Computed values

| crystal | case | functional | remark | activation energy E<sub>a</sub> referenced to the adsorbed state [eV] | E<sub>TS</sub> − E(separated reactants) [eV] |
|---|---|---|---|---|---|
| bare (111) face of copper | reaction SiMe(NMe2)3 → C7H20N3Si* + H* (by C-H scission; SiMe(NMe2)3 = tris(dimethylamino)(methyl)silane), slab cell with a surface area of 0.88 nm² | optB88-vdW//r2SCAN+rVV10 | r2SCAN+rVV10 missed its lab check on barriers | 0.79 | 0.01 |